DFT results

formula	symmetry	functional	remark	calculated least direct gap [eV]	calculated band gap with spin-orbit coupling [eV]	calculated least direct gap with spin-orbit coupling [eV]
tetragonal HoBi2O4Cl	#123	hybrid DFT (HSE06)	4f levels left out	2.78	2.27	2.63